{"formula": "amorphous SiO0.898N0.735", "xc": "r2SCAN with HSE06's shift", "remark": "a learned potential made the glass", "calculated band gap energy by the Tauc method [eV]": 4.97, "optical constant n at 633 nm": 1.708}
{"formula": "amorphous 85HfO2·15MgO", "xc": "r2SCAN meta-GGA", "remark": "a learned potential made the glass", "static dielectric constant": 18.6}
{"formula": "amorphous Ga14Ge18As27Te33.6Se7.4", "xc": "HSE06 hybrid DFT", "remark": "a learned potential made the glass", "calculated gap without tail states [eV]": 1.51}
{"formula": "amorphous Ge35Te65", "xc": "r2SCAN+rVV10", "remark": "a learned potential made the glass", "density [g/cm³]": 5.443, "Young's modulus [GPa]": 24.4, "CN_avg": 2.74, "average bond length [angstrom]": 2.684, "per-atom formation energy [eV atom⁻¹]": 0.0563}
{"formula": "amorphous 57.5Ta2O5·42.5HfO2", "xc": "r2SCAN with HSE06's shift", "remark": "a learned potential made the glass", "calculated band gap energy by the Tauc method [eV]": 4.65, "optical constant n at 633 nm": 2.118}
{"formula": "amorphous 56.7Al2O3·33.3SiO2·10Sc2O3", "xc": "r2SCAN meta-GGA", "remark": "a learned potential made the glass", "ΔE_form [eV atom⁻¹]": -3.138}
{"formula": "amorphous Fe72Co18P10", "xc": "r2SCAN meta-GGA", "remark": "a learned potential made the glass", "density [g/cm³]": 7.567, "CN_avg": 12.5, "average bond length [angstrom]": 2.567, "per-atom formation energy [eV atom⁻¹]": -0.0164}
{"formula": "amorphous Ge22P15Se32S31", "xc": "r2SCAN+rVV10", "remark": "a learned potential made the glass", "density [g/cm³]": 3.282, "Young's modulus [GPa]": 15.3, "CN_avg": 2.59, "average bond length [angstrom]": 2.280, "per-atom formation energy [eV atom⁻¹]": -0.171}
{"formula": "amorphous 54.2SnO2·13Al2O3·22.6SiO2·10.2ZnO", "xc": "r2SCAN with HSE06's shift", "remark": "a learned potential made the glass", "optical constant n at 633 nm": 1.863}
{"formula": "amorphous 38.1TiO2·30.9ZrO2·27.8HfO2·3.1Ta2O5", "xc": "r2SCAN meta-GGA", "remark": "a learned potential made the glass", "static dielectric constant": 25.3}
{"formula": "amorphous 87.6GeO2·12.4Ta2O5", "xc": "r2SCAN+rVV10", "remark": "a learned potential made the glass", "density [g/cm³]": 4.304, "Young's modulus [GPa]": 53.0, "average cation CN": 4.34, "average bond length [angstrom]": 1.801, "per-atom formation energy [eV atom⁻¹]": -2.02}
{"formula": "amorphous Fe73Si11B16", "xc": "r2SCAN meta-GGA", "remark": "a learned potential made the glass", "density [g/cm³]": 7.005, "CN_avg": 12.1, "average bond length [angstrom]": 2.484, "per-atom formation energy [eV atom⁻¹]": -0.0242}
{"formula": "amorphous 27.4In2O3·45.9ZnO·26.8SnO2", "xc": "r2SCAN+rVV10", "remark": "a learned potential made the glass", "density [g/cm³]": 6.568, "Young's modulus [GPa]": 116, "average cation CN": 5.29, "average bond length [angstrom]": 2.094, "per-atom formation energy [eV atom⁻¹]": -1.73}
{"formula": "amorphous 54.8HfO2·19Al2O3·26.2SiO2", "xc": "r2SCAN+rVV10", "remark": "a learned potential made the glass", "density [g/cm³]": 6.187, "Young's modulus [GPa]": 126, "average cation CN": 5.32, "average bond length [angstrom]": 1.947, "per-atom formation energy [eV atom⁻¹]": -3.38}
{"formula": "amorphous Zr0.53Hf0.32Si0.15O1.042N0.639", "xc": "r2SCAN with HSE06's shift", "remark": "a learned potential made the glass", "calculated band gap energy by the Tauc method [eV]": 3.52, "optical constant n at 633 nm": 2.372}
{"formula": "amorphous Hf80Zr20 oxynitride with 50% N", "xc": "r2SCAN meta-GGA", "remark": "a learned potential made the glass", "static dielectric constant": 26.3}